Simulation summary

| Compound | Space group | System | Functional | Remark | Result |
|---|---|---|---|---|---|
| Cd2SSe | R3m | - | r2SCAN | without LO-TO splitting | highest zone-center phonon frequency 263 cm-1 |
| trigonal PbBi4Te7 | P-3m1, #164 | - | PBE+D3(BJ) | - | volume 33.7 Å³/atom |
| hexagonal MoSeTe | P-6m2, #187 | - | rev-vdW-DF2 | - | lattice constant a 3.422 Å; lattice constant c 13.59 Å; density 7.291 g/cm³; mean distance to the nearest neighbour 2.642 Å |
| trigonal TiMoN2 | P-3m1, #164 | - | MACE-MPA-0 (machine-learned potential) | without LO-TO splitting | highest zone-center phonon frequency 547 cm-1 |
| SrCaZr2O6 | P4/mmm | - | LDA | doubtful: it includes the strain energy of another functional's geometry | formation energy -3.63 eV/atom |
| orthorhombic Zr3N2O3 | Cmc21, #36 | -0.75% (001) biaxial strain | r2SCAN | doubtful | mean electron effective mass 1.22 m_e |
| tetragonal CsBiO2 | P4mm, #99 | - | MACE-MPA-0 (machine-learned potential) | - | lowest optical phonon at the zone centre (negative if imaginary) 67.60 cm⁻¹ |
| tetragonal VTiCN | P4/mmm, #123 | -1% axial strain in the [001] direction | PBEsol | - | volume 9.0 Å³/atom |